According to r2SCAN, Pd at the Σ11 (332)[1-10] symmetric tilt grain boundary in fcc Cu (substituting for Cu 3.3 Å from the boundary plane, one solute atom per 1.20 nm²) (remark: this method missed its lab check) has a segregation energy from a substitutional site in bulk Cu (negative if bound) of -0.03 eV.